Calculated properties

Formula, System, Functional, Remark, Fermi contact coupling A_iso of ¹⁷O [MHz], Oxygen-17 principal hyperfine parameter A of smallest magnitude [MHz], Intermediate-magnitude ¹⁷O A-tensor principal component [MHz], Largest-magnitude ¹⁷O A-tensor principal component [MHz]
amorphous phase of In-Ga-Zn-O with 2:3:1 cation stoichiometry, "O atom (neighbours Ga at 1.91 Å (which has 3 O), Zn at 1.95 Å (4 O), In at 2.37 Å (5 O), In at 2.38 Å (5 O); 2.19 Å from the defect) at an O vacancy (charge +1; the missing O was bonded to 2 In and 2 Ga; nearest metals Ga at 1.8 Å, Ga at 2.1 Å, In at 2.2 Å, In at 2.5 Å and Zn at 3.3 Å)", HSE06 on r2SCAN geometries, not checked against measurements; a learned potential made the glass; this form is never the stable one in HSE06, -106, -92.0, -92.0, -134
a-In-Zn-O (cation ratio In:Zn = 5:1), "O atom (neighbours In at 2.18 Å (which has 5 O), In at 2.19 Å (6 O), In at 2.25 Å (5 O), In at 2.42 Å (6 O); 3.49 Å from the defect) at an O vacancy (charge +1; the missing O was bonded to 1 In and 2 Zn; nearest metals Zn at 1.8 Å, In at 2.0 Å, Zn at 2.3 Å, In at 3.1 Å and In at 3.6 Å)", HSE06 on r2SCAN geometries, not checked against measurements; a learned potential made the glass; it may ionize in a larger cell; this form is never the stable one in HSE06, -36.5, -26.8, -26.8, -55.9
reduced-density amorphous InGaZnO₄ (ρ = 5.24 g cm⁻³), "O atom (neighbours Zn at 1.92 Å (which has 4 O), Zn at 1.99 Å (4 O), In at 2.03 Å (4 O), Zn at 2.32 Å (4 O); 3.57 Å from the defect) at an O vacancy holding one H (charge 0; as H on metal; the missing O was bonded to 2 In and 2 Zn; nearest metals In at 1.8 Å, In at 2.2 Å, Zn at 2.3 Å, Zn at 2.5 Å and Ga at 4.0 Å)", r²SCAN, not checked against measurements; a learned potential made the glass; this form is never the stable one in HSE06, -47.7, -37.5, -37.5, -68.0
glassy In₂O₃, "O atom (neighbours In at 2.21 Å (which has 6 O), In at 2.28 Å (6 O), In at 2.30 Å (5 O), In at 2.32 Å (4 O); 2.46 Å from the defect) at an O vacancy holding one H (charge 0; as H on metal; the missing O was bonded to 3 In; nearest metals In at 1.6 Å, In at 2.1 Å, In at 2.4 Å, In at 3.1 Å and In at 3.8 Å)", r²SCAN, not checked against measurements; a learned potential made the glass; this form is never the stable one in HSE06, -41.6, -31.1, -31.2, -62.6